Compound, Symmetry, measured, Theory, Remark, Result
rhombohedral bismuth iron oxide, "R3c, rhombohedral", "ordered moment = 3.7 μB (perovskite, for Fe, neutron diffraction)", WC, not the ground state, "near-Fermi-level density of states (DOS, window half-width ≈ 0.4 eV) 0.521 states/eV per atom; spin polarization near EF -48.33 %; largest on-site spin moment 3.171 μ_B"
Ni2B, I4/mcm, "formation enthalpy = -63.8 kJ/mol (tetragonal, 298 K)", PBEsol, -, formation energy from the elements -0.34 eV atom⁻¹